Computed values

[PBE0-D3(BJ)/SMD//B3LYP-D4 with no outer waters] aqueous conversion of [Hf(C6H6O7)(H2O)5]²⁺ (dodecahedral, singlet, ligand bound by 1 alcohol OH and 2 carboxyl O, protonated at carboxyl O and coordinated alcohol O) to [Hf(C6H6O7)(H2O)6]²⁺ (dodecahedral, singlet, ligand bound by 1 alcohol O and 1 carboxyl O, protonated at carboxyl O ×2), balanced by liquid water; ligand, in any protonation state: citrate (remark: not checked against measurements): Gibbs energy change under standard-state conditions at 25 °C = 26.8 kJ/mol
[ωB97M-V//ωB97X-D3(BJ)] removal of one neutral fluorine atom from AsFBr⁺ in vacuum to leave AsBr⁺ (remark: not checked against measurements): E_diss at 0 K = 4.37 eV
[dielectric-dependent range-separated hybrid r2SCAN] silver atom replacing tin in a free-standing SnO monolayer (remark: such values missed their lab check): (-1/0) CTL above the VBM = 1.80 eV, (-1/0) CTL below the CBM = 3.82 eV, charge-state transition energy E(0/-1) on the absolute vacuum scale = -5.25 eV
[DFT (r2SCAN)] ordered Hf0.5Zr0.5O2 (space group Pc), H_i–H_i complex, polar orthorhombic phase, Hf and Zr in alternate (001) planes, charge 0, C1 symmetry, atom: the other of the defect's two H, with 1 H, 1 Zr and 2 Hf as neighbours: Einstein wavenumber ν̃_E in the stiffest direction with the remaining atoms held fixed = 3073 cm^-1, ν̃_E (intermediate-stiffness axis, all other atoms fixed) = 1100 cm^-1, Einstein-oscillator wavenumber ν̃_E for one atom vibrating along its axis of smallest force constant in an otherwise rigid lattice = 679 cm^-1
[transition-state theory on rev-vdW-DF2//r2SCAN+rVV10] bare (0001) face of ruthenium, reaction RuCpEt(CO)2 → C9H9O2Ru* + H* (by C-H scission; RuCpEt(CO)2 = dicarbonyl(cyclopentadienyl)(ethyl)ruthenium) at a full inhibitor layer of acetylacetone (enol) (bound by Hacac → C5H7O2* + ½ H2; 2.5 per nm²), less one molecule per cell,, surface cell area 1.57 nm², p = 10 Pa (remark: not checked against measurements; assumes that the H is carried off; with estimated vibrations): base-10 logarithm of the per-site net rate in s⁻¹ at 150 °C, assuming no competing reactions = 2.4, base-10 logarithm of the per-site net rate in s⁻¹ at 250 °C, assuming no competing reactions = 1.3, base-10 logarithm of the per-site net rate in s⁻¹ at 350 °C, assuming no competing reactions = 0.7
[hybrid DFT (HSE06)] wurtzite Al0.75Sc0.25N with substitutional Be on 18.8% of cations, charge-compensated by N vacancies on 6.25% of the N sublattice, unstressed single-domain crystal, disorder represented by a single Al27Sc12Be9N45 quasirandom cell (remark: not checked against measurements): elastic tensor component C11 = 269 GPa, elastic tensor component C12 = 132 GPa, elastic tensor component C13 = 120 GPa, elastic tensor component C33 = 178 GPa, elastic tensor component C44 = 103 GPa
[RPBE//rev-vdW-DF2] the reaction SiH2SiH2* → 2 SiH2* on Si-terminated hexagonal MoSi2(10-11) (remark: not checked against measurements): ΔE of reaction with adsorbates at infinite separation = -0.35 eV
[RPBE ΔSCF on r2SCAN+rVV10 geometries] clean (010)-oriented NiSi surface (Pnma convention, b shorter than a and c), N atom (bonded to 2 H, and to Si of the surface) of intact adsorbed NH2, coverage 0.89 × 10¹⁴ cm⁻² (remark: its lab check passed, but had no case like this; the thin slab distorts; the surface is metastable, as it has a lower form): N 1s core-level binding energy relative to E_F (calibrated against one experimental peak) = 397.91 eV
[PBEsol on r2SCAN+rVV10 geometries] free-standing (001)-oriented anatase TiO2 film (I41/amd, 8 cation layers thick), without adsorbed species (remark: not checked against measurements; these methods wrongly put other TiO2 phases below rutile): energy relative to bulk rutile (P42/mnm) = 181.0 meV per cation, bulk transformation energy from rutile (P42/mnm) to the polymorph from which the slab was cut = -63.4 meV per cation
[HSE06 on r2SCAN geometries] amorphous multicomponent oxide with In, Ga and Zn cations in a mole ratio of 1:1:2, O atom (bonded to 1 In, 1 Ga and 1 Zn; 2.34 Å from the defect) at interstitial H (charge -1; as H on metal; nearest metals Ga at 1.6 Å, Zn at 1.9 Å, Zn at 2.3 Å, In at 3.0 Å and Zn at 3.2 Å) (remark: such values missed their lab check; a learned potential made the glass; usually not the lowest form at this charge; includes a lasting rearrangement of the glass): C_Q (e²qQ/h) of ¹⁷O = 6.45 MHz
[r2SCAN with semicore states] a-In-Zn-O (cation ratio In:Zn = 1:3), Zn atom (bonded to 4 O at 1.92 to 2.03 Å) (the higher in coupling of 2 such), pristine structure from quench run 3 (remark: such values missed their lab check; a learned potential made the glass): ⁶⁷Zn quadrupole coupling C_Q (eQV_zz/h) = 22.3 MHz
[DFT (PBEsol)] NaTaO3 (perovskite), epitaxial (001) film, in-plane biaxial strain of 0%, orthorhombic Pnma, pseudocubic a ≤ b, monodomain, 0 K, strain held fixed (remark: the same calculation in r2SCAN+rVV10 missed its lab check; the soft mode is very sensitive to the pseudopotentials): out-of-plane differential permittivity averaged over fields from −1 to +1 MV/cm = 134, out-of-plane ΔP at 1 MV/cm = 11.75 μC/cm², energy stored per unit volume at a through-thickness field of 1 MV/cm = 5.21 J/cm³
[optB88-vdW//rev-vdW-DF2] cyclo-CH2CH2CH2CH2CH2_ads at the N/Ti-terminated TiN(100) surface (remark: the same calculation in rev-vdW-DF2 missed its lab check): adsorption energy E_ads (negative = bound) = -0.58 eV, reaction energy of formation from gaseous CH4 and gaseous H2 = 2.89 eV
[r2SCAN+rVV10] amorphous SiO_x network with stoichiometry x = 1.75 (represented by Si40O70), reaction Si-O + HF → Si-F + H-O of one molecule with one Si-O bond, unreacted molecule beside one Si–O bond (1.63 Å, chosen for a low saddle-point energy), Si under attack 4-fold coordinated by O, leaving O 2-fold by Si at 119° to the bond (remark: the glass is a bond-switching model): d(Si–O) between the attacked and leaving atoms = 1.65 Å, Si–F distance (attacked atom to the molecule's F) = 3.46 Å, distance between the F of the molecule and the transferred H = 0.96 Å, distance between the leaving O and the transferred H = 1.55 Å
[r2SCAN+rVV10] a-Si2N2O, one Ar atom, most stable location in one simulation box, center-to-nearest-atom distance in undisturbed glass: 2.67 Å, shortest contact: Ar···O 2.79 Å (remark: not checked against measurements; a learned potential made the glass): gas insertion energy E_ins (w.r.t. the free gas, negative for binding) = 0.11 eV, solution-energy zero-point correction ΔE_ZPE = 0.02 eV
[HSE06 on r2SCAN geometries] amorphous multicomponent oxide with In, Ga and Zn cations in a mole ratio of 1:3:6, Ga atom (bonded to 4 O; 2.42 Å from the defect) at interstitial H (charge -1; as a hydroxyl; nearest metals Ga at 2.4 Å, Zn at 2.6 Å, In at 2.7 Å, In at 2.7 Å and Zn at 3.0 Å) (remark: such values missed their lab check; a learned potential made the glass; metals trap two of the electrons, and in HSE06 such forms are almost never as stable as charge +1): ⁷¹Ga QCC (C_Q) = 20.5 MHz
[ωB97M-V//ωB97X-D3(BJ)] gas-phase dissociative electron attachment e⁻ + WF5(NHtBu) → WF4(NHtBu) + F⁻ (remark: not checked against measurements): minimum energy thermochemically required for the reaction at 0 K = 0.92 eV
[r2SCAN-D4//ωB97X-D3(BJ)] gas-phase ion-pair process e⁻ + ReO2(OH) → ReO2⁺ + OH⁻ + e⁻ (remark: not checked against measurements; a ground state's spin is unsure): minimum energy thermochemically required for the reaction at 0 K = 12.74 eV
[rev-vdW-DF2//r2SCAN+rVV10] a rearranged form of amorphous Al2O3 with OH, after replacing 0.9 OH per nm² by Br, 1.11 nm² cell (remark: one patch of a glass that a learned potential made): surface-modification-induced change in vacuum level relative to the electrostatic potential at the slab center = 0.32 eV
[DFT (PBEsol)] dimerized Si(100)-(2×1) slab with one Si–OH and one Si–H bond per dimer (all Si–OH on the same side of the row), band of the O-H stretch of hydrogen-bonded OH bonded to Si (one mode per cell) at the reacting site after the step O-H* + Hf(NEtMe)4 → O-Hf(NEtMe)3* + HNEtMe, cell area 1.2 nm² (remark: the product may have lower forms): harmonic vibrational wavenumber ν̃ = 2739 cm^-1
[optB88-vdW//PBE0-D3(BJ)] gas-phase reaction Si3H8 → Si2H6 + SiH2 (remark: not checked against measurements): reaction enthalpy at 298 K = 227.2 kJ/mol
[transition-state theory on PBE0-D3(BJ)] gas-phase reaction Y(iPr-fmd)3 + NH3 → Y(NH2)(iPr-fmd)2 + HiPr-fmd, iPr-fmd: N,N'-diisopropylformamidinato (remark: not checked against measurements; the saddle lies below the separated products; the barrier from the reactants' complex may be much higher): log10(k_obs/s⁻¹) under pseudo-first-order conditions, 100 Pa co-reactant, 200 °C = -1.6, log10(k_obs/s⁻¹) under pseudo-first-order conditions, 100 Pa co-reactant, 300 °C = 0.8, log10(k_obs/s⁻¹) under pseudo-first-order conditions, 100 Pa co-reactant, 400 °C = 2.5
[PBE0-D3(BJ)] gas-phase reaction SiH3(NSi2H6) + HF → SiH3F + disilazane, NSi2H6: disilylamido (remark: not checked against measurements): reaction enthalpy at 298 K = -59.0 kJ/mol, reaction entropy ΔS_r (298 K, 1 bar) = 19 J/(mol K)
[ωB97M-V/SMD//B3LYP-D4] the aqueous cleavage of the Si-N bond of Si(OH)2F-NHSiH3 (a cluster model of silicon nitride) by F⁻, 3 further explicit waters, etchant at 1 mol/L, associative path (remark: this method missed its lab check; in ωB97M-V/SMD it lies below a neighboring minimum, so is no barrier from that side): Gibbs free energy of TS3 (H transfer) relative to the separated reactants at 25 °C = 46.4 kJ/mol, TS4 Gibbs energy ΔG referenced to the separate reactants at 25 °C (Si–N bond rupture) = 29.2 kJ/mol
[LC-ωPBE-D3(BJ)/SMD//B3LYP-D4] breaking of the Si-Sn bond in a cluster model of SiGeSn, SiH2(OH)-SnH3, on reaction with F⁻ in the aqueous phase, 3 more waters included explicitly, 1 mol dm⁻³ etchant, proceeds directly with no adduct (remark: this method missed its lab check; the change with temperature is unreliable; a lower path may exist): log₁₀(k_TST/s⁻¹) per bond (80 °C, [etchant] = 1 M) = 2.6
[r2SCAN-D4//ωB97X-D3(BJ)] gas-phase EI fragmentation SnFCl2 + e⁻ → [SnCl2]⁺ + F + 2e⁻ (remark: not checked against measurements): minimum energy thermochemically required for the reaction at 0 K = 12.87 eV
[r2SCAN+rVV10] non-crystalline Ta2O5 with 4.7 surface OH groups per square nanometer, RuO4 adsorbed, 1.27 nm² supercell (remark: one patch of a glass that a learned potential made; the slab has a lower form): d_min(O_molecule–Ta_surface) = 2.48 Å, net Bader charge of the adsorbed molecule = -0.03 e
[DFT (r2SCAN)] Ru_i in amorphous Ta2O5, charge: 0, configurational average over supercells (remark: not checked against measurements; a learned potential made the glass): energy barrier to migrate 10 Å from the most stable site = 2.17 eV
[BEEF-vdW on rescaled rev-vdW-DF2 geometries] substitutional P at a lattice site 2.2 Å below the stepped Rh(211) surface (remark: the same calculation in rev-vdW-DF2 missed its lab check on pure metals): substitution energy E_sub with PH3 gas minus 3/2 H2 as the P reservoir and solid Rh as the Rh reservoir = -0.71 eV, seg. energy (ref. like site at depth 4.5 Å, negative favors this site) = -0.47 eV
[rev-vdW-DF2//r2SCAN+rVV10] amorphous Si3N4 with 4.3 NH2 and 4.3 NH per nm², reaction N-H* + Hf(OiPr)4 → N-Hf(OiPr)3* + iPrOH (Hf(OiPr)4 = tetraisopropoxohafnium) at a full inhibitor layer of acetylacetone (enol) (bound by Hacac + NH2* → C5H7O2* + NH3; 3.4 per nm²), 1.16 nm² cell (remark: not checked against measurements; from a constrained structure, not a true saddle; its edge-sharing tetrahedra may be unusually reactive; one patch of a glass that a learned potential made; the slab has a lower form): apparent barrier (transition state vs. separated reactants) = 4.50 eV, shift of the transition-state energy by the inhibitor, inhibited less uninhibited surface, each at its best site = 5.37 eV
[HISS] O vacancy near the SiO2/Si0.75Ge0.25(001) interface, Si0.75Ge0.25 coherently strained to Si, layer: amorphous SiO2, distance from interface 2: 4.5 Å, bonded atoms: 2 Si (remark: one site in one model; one charge is only metastable; not converged with the cell's size; the same calculation in HSE06 missed its lab check): +2/+1 trap level above the Si0.75Ge0.25 valence band edge = -0.04 eV, +2/0 trap level above the Si0.75Ge0.25 valence band edge = -0.97 eV
[DFT (r2SCAN)] 4H-SiC (space group P63mc), Re on Si's site, on the 2b site with 4 C neighbours at a mean 1.89 Å: shortest Re–C bond length, q = 0 = 1.99 Å, Re displacement from the ideal lattice site, charge state 0 = 0.06 Å, shortest Re–C bond length, q = -1 = 2.02 Å, Re displacement from the ideal lattice site, charge state -1 = 0.08 Å